{"formula": "cubic In₂O₃", "case": "Fe_In, charge +2, spin 3/2, on the In site with 6 O at a mean 2.18 Å, about S6 symmetry, nucleus: Fe with 6 O at 1.91 Å, part of the defect and with the most spin", "xc": "HSE06", "remark": "transition-metal guests' couplings missed their lab check; the orbital term is left out, and may be large", "principal ⁵⁷Fe hyperfine value (smallest in size) [MHz]": -13.2, "principal ⁵⁷Fe hyperfine value (middle in size) [MHz]": -14.8, "principal ⁵⁷Fe hyperfine value (largest in size) [MHz]": -14.8, "core-polarization part of the isotropic ⁵⁷Fe hyperfine coupling [MHz]": -37.5}
{"formula": "gas-phase dissociation SiMe2(SiH3) → SiMe(SiH3) + CH3", "xc": "CCSD(T)//ωB97X-D3(BJ)", "remark": "not checked against measurements", "bond dissociation energy at 0 K [eV]": 2.81}
{"formula": "diamond cubic Si", "sg": "Fd-3m, no. 227", "case": "N_Si-B_Si pair, charge 0, atom: Si with 1 N at 1.84 Å and 3 Si at 2.37 to 2.43 Å, 1.8 Å from the defect", "xc": "PBEsol ΔSCF on r2SCAN geometries", "remark": "such values missed their lab check; one k-point can split like atoms by about 0.3 eV; the frozen core may make Si's shifts 10 to 20% too large", "core-level Si 2p binding-energy shift (relative to the perfect crystal) [eV]": 0.86}
{"formula": "CH₃CHO* on Ru(0001)", "xc": "detailed balance with unit sticking on optB88-vdW//rev-vdW-DF2", "remark": "the same calculation in rev-vdW-DF2 missed its lab check on binding energies", "log10 of the desorption rate constant in s⁻¹ (200 °C)": 5.5, "log10 of the desorption rate constant in s⁻¹ (300 °C)": 7.6, "log10 of the desorption rate constant in s⁻¹ (400 °C)": 9.1}
{"formula": "amorphous mixed oxide of indium, gallium and zinc in the atomic proportions 1:3:2", "case": "H atom (neighbours Ga at 1.64 Å (which has 3 O), Ga at 1.97 Å (3 O); nearest O at 2.78 and 2.81 Å) at an O vacancy holding one H (charge 0; as H on metal; the missing O was bonded to 3 Ga; nearest metals Ga at 1.8 Å, Ga at 1.8 Å, Ga at 2.0 Å, Ga at 3.5 Å and Zn at 3.5 Å)", "xc": "HSE06 on r2SCAN geometries", "remark": "a learned potential made the glass; it may ionize in a larger cell; this form is never the stable one in HSE06", "net s spin on the atom (in its PAW sphere) [electrons]": 0.020}
{"formula": "amorphous mixed oxide of indium, gallium and zinc in the atomic proportions 4:2:3", "case": "Zn atom (bonded to 4 O; 3.28 Å from the defect) at an O vacancy holding two H (charge 0; as two H on metals; the missing O was bonded to 3 In and 1 Zn; nearest metals Zn at 2.1 Å, In at 2.2 Å, In at 2.3 Å, In at 2.5 Å and Zn at 3.1 Å)", "xc": "LAK on r2SCAN geometries", "remark": "such values missed their lab check; a learned potential made the glass", "quadrupole coupling C_Q of ⁶⁷Zn [MHz]": 15.9}
{"formula": "homogeneous gas-phase silylation step ScCl₃ + SiH₂Cl₂ → Sc(SiHCl₂)Cl₂ + HCl", "xc": "ωB97X-D3(BJ)", "Sc-Si distance (new bond in the first product) [Å]": 2.62, "Sc-Si Mayer bond order (new bond in the first product)": 0.72, "Hirshfeld charge on the Sc in the first product [e]": 0.49, "H-Cl distance (new bond in the second product) [Å]": 1.28, "H-Cl Mayer bond order (new bond in the second product)": 0.99}
{"formula": "gaseous Ta(OH)2", "case": "name: dihydroxotantalum", "xc": "CCSD(T)//ωB97X-D3(BJ)", "remark": "not checked against measurements; a ground state's spin is unsure", "vertical ionization energy [eV]": 7.20, "adiabatic ionization energy [eV]": 7.08, "vertical electron affinity [eV]": 0.34, "adiabatic electron affinity [eV]": 0.48}
{"formula": "(100) surface of Si₀.₅Ge₀.₅ with each dimer capped by OH at silicon and H at germanium, the groups alternating sides along the row", "case": "C atom (in C2H4O2; bonded to 3 H and C) of reacted acetic acid (inserted into a surface Ge-Si bond), surface coverage 0.82 nm⁻²", "xc": "r2SCAN ΔSCF on r2SCAN+rVV10 geometries", "remark": "one random arrangement of the alloy; other products may be lower", "core-level C 1s binding energy (from the vacuum level of the adsorbate-free surface, calibrated to one measured line) [eV]": 289.39}
{"formula": "amorphous In-Zn oxide (In:Zn = 1:1)", "case": "In atom (bonded to 6 O at 2.15 to 2.31 Å), defect-free, quenched sample 4", "xc": "r²SCAN", "remark": "such values missed their lab check, which had only other elements; a learned potential made the glass", "quadrupole coupling C_Q of ¹¹⁵In [MHz]": 104, "field-gradient asymmetry η": 0.04}
{"formula": "wurtzite AlN", "sg": "P6₃mc, no. 186", "case": "Se_N, charge +1, defect conc. 1E20 cm-3, w/o free-carrier scattering", "xc": "r2SCAN + T-matrix and Boltzmann transport", "remark": "this method missed its lab check on dopants that give free carriers; the defect's scattering is probably a little low", "lattice thermal conductivity at 300 K (perpendicular to c) [W/(m K)]": 133, "lattice thermal conductivity at 300 K (along c) [W/(m K)]": 130}
{"formula": "amorphous InGaZnO4 of low density (5.24 g/cm³)", "case": "Zn atom (bonded to 5 O; to 4 O without the defect; 2.76 Å from the defect) at interstitial H (charge +1; as a hydroxyl; nearest metals Ga at 2.3 Å, Zn at 2.6 Å, Zn at 2.8 Å, Ga at 3.3 Å and In at 3.5 Å)", "xc": "r²SCAN", "remark": "such values missed their lab check; a learned potential made the glass", "quadrupole coupling C_Q of ⁶⁷Zn [MHz]": 8.6, "field-gradient asymmetry η": 0.51}
{"formula": "α-Ga2O3", "sg": "R-3c", "case": "W on Ga's site", "xc": "DD-RSH-CAM", "distance from the W atom to its nearest neighbour, O (charge 0) [Å]": 2.07, "displacement of the W atom from the lattice site (charge 0) [Å]": 0.06}
{"formula": "short-circuited Pt(111)/wurtzite Al₀.₆₇Sc₀.₃₃N(0001)/Pt(111) capacitor", "case": "8 cation planes thick, ordered alloy with zigzag chains of the rarer cation, fcc Pt strained to fit the film, abrupt single-domain model, with 1/3 N added for each outermost cation at its top interface, at the top electrode", "xc": "PBEsol with a finer k-mesh on r2SCAN+rVV10 geometries", "remark": "the same calculation in r2SCAN+rVV10 missed its lab check; includes any change in the interface's bonding", "change in the electron barrier on polarization switching (pointing away from the electrode minus toward it) [eV]": 0.05}
{"formula": "monoclinic CaSb₂", "sg": "P2₁/m, no. 11", "case": "r2SCAN cell and atomic positions, with c > a > b", "xc": "r2SCAN + Boltzmann transport with a constant relaxation time", "remark": "this method missed its lab check on Hall coefficients for a constant mean free path; without dispersion, so weakly bound layers or chains may lie too far apart; a component's sign depends on the scattering that is assumed; so anisotropic that a polycrystal's value can lie far from the mean", "ordinary weak-field Hall coefficient at 295 K (negative if electron-like) (averaged over directions) [×10⁻¹⁰ m³/C]": 25.1}
{"formula": "BH₃ on an otherwise clean Cu(111) surface", "case": "not dissociated, surface concentration 1.14E14 cm-2", "xc": "rev-vdW-DF2", "remark": "the same calculation in r2SCAN+rVV10 missed its lab check; counts from the monomer, though the vapour can be largely dimers", "adsorption energy (negative if bound) [eV]": -1.43}
{"formula": "tetragonal MoSi₂", "sg": "I4/mmm, no. 139", "case": "C11b, tension ∥ [001], all other σij = 0", "xc": "r²SCAN", "volume change (at 1% tensile strain) [%]": 0.7, "volume change (at 2.5% tensile strain) [%]": 1.6, "volume change (at 5% tensile strain) [%]": 3.3, "volume change (at 7.5% tensile strain) [%]": 5.0}
{"formula": "C-type Y₂O₃", "case": "v_O, overall spin moment 0 μB when the defect charge is +2, 1 μB when it is +1", "xc": "r²SCAN", "remark": "from an extrapolated curve; such barriers missed their lab check, and real ones can be far lower", "classical capture barrier from the configuration-coordinate curves (electron capture at charge +2) [eV]": 0.55}
{"formula": "gas-phase dissociative electron attachment e⁻ + Nb(NtBu)H2 → Nb(NtBu)H⁻ + H", "xc": "ωB97M-V//ωB97X-D3(BJ)", "remark": "not checked against measurements; a ground state's spin is unsure", "thermochemical threshold energy at 0 K [eV]": 2.20}
{"formula": "free pair of neutral zirconium and ruthenium atoms", "case": "lowest electronic state found, unrestricted calculation", "xc": "scalar-relativistic r2SCAN", "expectation value of S² (1.3 Å apart)": 0.32, "expectation value of S² (1.4 Å apart)": 0.36, "expectation value of S² (1.5 Å apart)": 0.34, "expectation value of S² (1.6 Å apart)": 0.26, "expectation value of S² (1.8 Å apart)": 0.00, "expectation value of S² (2 Å apart)": 0.00}
{"formula": "Mg₂Ni₃Si Laves phase", "xc": "LAK", "remark": "not checked against measurements", "product ρλ of resistivity and mean free path (constant mean free path, along a) [×10⁻¹⁶ Ω m²]": 27.5, "product ρλ of resistivity and mean free path (constant mean free path, along c) [×10⁻¹⁶ Ω m²]": 8.75, "product ρλ of resistivity and mean free path (constant mean free path, averaged over directions) [×10⁻¹⁶ Ω m²]": 16.0}
{"formula": "tetragonal (P42/nmc) ZrO2 with Al on 6.25% of the cation sites, compensating vacancies on 1.56% of the O sites and uncompensated vacancies on 3.12% of the O sites", "case": "stress-free, one quasi-random Zr30Al2O61 cell", "xc": "HSE06", "remark": "not checked against measurements", "calculated band gap (counting any defect levels) [eV]": 2.07}
{"formula": "R-type BN homobilayer with Ab Bc stacking", "case": "out-of-plane pressure of 4 GPa, stacking labeled bottom to top, anions in uppercase", "xc": "optB86b-vdW", "remark": "not checked against measurements; sensitive to the choice of valence shells", "interlayer spacing between the facing atomic planes [Å]": 3.022}
{"formula": "one Si solute atom at a substitutional site 2.0 Å under the FM Ni(111) surface", "xc": "r2SCAN+rVV10 on rescaled rev-vdW-DF2 geometries", "remark": "the same calculation in rev-vdW-DF2 missed its lab check on pure metals", "substitution energy (Si taken from solid Si, Ni returned to ferromagnetic solid Ni) [eV]": -1.55, "segregation energy (from the like site 4.0 Å deep, negative if this site is favored) [eV]": -0.01}